Calculated properties

* scandium selenide (Sc5Se2) (C2/c): DFT-r2SCAN absorption of a small sphere in water (400 to 700 nm) 24 μm²/μm³, absorption of a small sphere in water (700 to 1350 nm) 7.8 μm²/μm³
* intermetallic SmCuPb (P6_3/mmc): DFT-r2SCAN absorption of a small sphere in water (400 to 700 nm) 17 μm²/μm³, absorption of a small sphere in water (700 to 1350 nm) 4.4 μm²/μm³
* ScMgRh2Ga2 (P-3m1): DFT-r2SCAN absorption of a small sphere in water (400 to 700 nm) 16 μm²/μm³, absorption of a small sphere in water (700 to 1350 nm) 5.3 μm²/μm³
* intermetallic HfTi2Ga4 (I4/mmm): DFT-r2SCAN absorption of a small sphere in water (400 to 700 nm) 13 μm²/μm³, absorption of a small sphere in water (700 to 1350 nm) 5.8 μm²/μm³
* Y4GeS3 (I4/mmm): DFT-r2SCAN absorption of a small sphere in water (400 to 700 nm) 19 μm²/μm³, absorption of a small sphere in water (700 to 1350 nm) 20 μm²/μm³
* Zr2Rh4Zn3 (C2/m): DFT-r2SCAN absorption of a small sphere in water (400 to 700 nm) 13 μm²/μm³, absorption of a small sphere in water (700 to 1350 nm) 5.0 μm²/μm³
* intermetallic Ti4Ni2Al5 (P2/m): DFT-r2SCAN absorption of a small sphere in water (400 to 700 nm) 15 μm²/μm³, absorption of a small sphere in water (700 to 1350 nm) 4.3 μm²/μm³
* Zr4ZnAlC2 (P-6m2): DFT-r2SCAN absorption of a small sphere in water (400 to 700 nm) 16 μm²/μm³, absorption of a small sphere in water (700 to 1350 nm) 7.1 μm²/μm³
* Cu3Au-type Mg3In: DFT-r2SCAN absorption of a small sphere in water (400 to 700 nm) 7.5 μm²/μm³, absorption of a small sphere in water (700 to 1350 nm) 1.7 μm²/μm³
* V4Cr5Al (P4/mmm): DFT-r2SCAN absorption of a small sphere in water (400 to 700 nm) 7.2 μm²/μm³, absorption of a small sphere in water (700 to 1350 nm) 6.2 μm²/μm³
* intermetallic Ba2AgIn2 (C2/m): DFT-r2SCAN absorption of a small sphere in water (400 to 700 nm) 24 μm²/μm³, absorption of a small sphere in water (700 to 1350 nm) 7.7 μm²/μm³
* Cu2Sb-type manganese aluminum germanide: DFT-r2SCAN absorption of a small sphere in water (400 to 700 nm) 11 μm²/μm³, absorption of a small sphere in water (700 to 1350 nm) 4.6 μm²/μm³